DFT results

We ran PBEsol on a triangular cluster of 6 Rh adatoms on the (111) surface of Rh (metallic rhodium) in Fm-3m, #225 (one monolayer in height, in registry with no stacking fault, not reconstructed, 6×6 periodic cell, perimeter of type B steps (triangular microfacets)) and found that its energy gain upon relaxation is 0.53 eV, its mean intra-island bond length is 2.563 Å and its avg. height w.r.t. the clean terrace level is 2.07 Å.